Simulation summary

* AuAg [P-3m1, No. 164]: DFT (r2SCAN) unit-cell edge length a 2.879 Å, length of lattice vector c 9.687 Å